Calculated properties

clean monoclinic HfO2(001) surface, surface O atom (bonded to 2 Hf; level with the adsorbate-free surface's top heavy atom) beside intact adsorbed SiMe3Cl, areal coverage of 0.95 per square nanometer by HSE06 ΔSCF on r²SCAN+rVV10 geometries (remark: its lab check passed, but had no case like this; the surface is metastable, as it has a lower form; at best metastable, as a reacted form is lower; a bond of the surface opens) => O 1s BE (vs. E_vac of the adsorbate-free surface, one-point calibration to experiment) 534.89 eV, O 1s BE shift from the substrate signal -1.15 eV
hydroxylated α-Al2O3(0001), with 15.3 bridging OH per nm², surface O atom (bonded to H and 2 Al, and to In of the adsorbate; donating 2 H bonds to O; 0.2 Å above the adsorbate-free surface's top heavy atom) beside intact adsorbed In(acac)3, coverage 0.73 per nm² by HSE06 ΔSCF on r²SCAN+rVV10 geometries (remark: its lab check passed, but had no case like this) => O 1s BE (vs. E_vac of the adsorbate-free surface, one-point calibration to experiment) 536.06 eV, O 1s BE shift from the substrate signal 1.91 eV
α-cristobalite SiO2(101) with 4.9 Q³ silanols/nm², surface O atom (bonded to Si, and to Sb of the adsorbate; 0.3 Å below the adsorbate-free surface's top heavy atom) beside the adsorbed product of the step O-SbCl2* + H2S → O-SbCl(SH)* + HCl (earlier: SbCl3 binds at O-H and loses Cl as HCl), areal coverage of 0.61 per square nanometer by HSE06 ΔSCF on r²SCAN+rVV10 geometries (remark: its lab check passed, but had no case like this; the product may have lower forms; less sure, as electrons probably drifted into a level that the hole pulls down) => O 1s BE (vs. E_vac of the adsorbate-free surface, one-point calibration to experiment) 536.98 eV, O 1s BE shift from the substrate signal -0.97 eV